{"formula": "half-Heusler FeSbV", "xc": "DFT-PBEsol", "lowest zone-center optical phonon frequency (negative if imaginary) [cm^-1]": 223.1, "refractive index difference n_e − n_o": 0.000}
{"formula": "Fe₂NiPt", "sg": "P4/mmm", "xc": "DFT-PBEsol", "formation energy [eV atom⁻¹]": -0.15}
{"formula": "SnTe₂ (tin ditelluride)", "sg": "Pa3̄", "xc": "DFT-r2SCAN", "electronic DOS in a window of about ±0.4 eV centered on the Fermi energy [states/eV per atom]": 0.447}
{"formula": "rocksalt zirconium nitride", "sg": "Fm3̄m", "xc": "DFT-PBEsol", "remark": "without LO-TO splitting", "highest-frequency Γ mode without LO–TO splitting [cm^-1]": 501}
{"formula": "ordered PbTe₀.₅S₀.₅", "sg": "R3̄m", "case": "-1.5% isotropic strain within the (0001) plane", "xc": "PET-OMat-S (machine-learned potential)", "elastic strain energy [meV per atom]": 2.333, "average in-plane stress (tensile positive) [GPa]": -0.821}
{"formula": "GaSSb₃Te₅", "sg": "R3m", "xc": "DFT (LDA)", "formation energy [eV atom⁻¹]": -0.16}
{"formula": "CoCuAl", "sg": "F-43m", "case": "+1.5% biaxial strain in the (111) plane", "xc": "DFT-PBE", "lattice parameter a [Å]": 5.556, "crystal density [g/cm³]": 5.795, "mean distance to the closest neighbouring atom [Å]": 2.393, "shortest Cu nearest-neighbour distance [Å]": 2.387, "first-shell Cu bond distance (max.) [Å]": 2.412, "ε_⊥ (normal to the (111) plane) [%]": -2.577}
{"formula": "NiO (nickel oxide)", "sg": "P4/nmm", "xc": "LDA+U", "magnetization M [Bohr magnetons per atom]": 0.89}